Computed values

Within DFT-LDA, tetragonal (P42/nmc) HfO2 with Ta on 6.25% of the cation sites and N on 3.12% of the anion sites (stress-free, one quasi-random Hf30Ta2O62N2 cell) (remark: the same calculation in r2SCAN+rVV10 missed its lab check; the tetragonal cell is distorted, and is tetragonal only on average) is found to have an E − E_Pca2_1 of 65.0 meV per formula unit. Within PBE0-D3(BJ)/SMD//B3LYP-D4, the aqueous cleavage of the As-O bond of As(OH)2-OAs(OH)2 (a cluster model of the native oxide of a III-V compound of As) by water (associative mechanism, in pure water, 3 extra water molecules treated explicitly) (remark: this method missed its lab check; in ωB97M-V/SMD it lies below a neighboring minimum, so is no barrier from that side) is found to have a relative Gibbs energy of TS1 (As-O formation, 25 °C, separated reactants taken as zero) of 76.4 kJ mol⁻¹.